Computed values

Within hybrid DFT (HSE06), V_In near the interface of coherently strained In<sub>0.5</sub>Ga<sub>0.5</sub>As on InP(001) (In<sub>0.5</sub>Ga<sub>0.5</sub>As side of interface 1, depth 5.1 Å, 4 As first neighbours) (remark: one site in one model; one charge is only metastable; this method missed its lab check) is found to have a vertical CTL from q = -2 to q = -3 with respect to the In<sub>0.5</sub>Ga<sub>0.5</sub>As VBM of 0.87 eV, an E<sub>rel</sub> (q: -2 → -3, after the vertical transition) of 0.29 eV, a vertical CTL from q = -3 to q = -2 with respect to the In<sub>0.5</sub>Ga<sub>0.5</sub>As VBM of 0.42 eV, an E<sub>rel</sub> (q: -3 → -2, after the vertical transition) of 0.16 eV and a total mass-weighted displacement, -2/-3 of 4.3 amu^½ Å.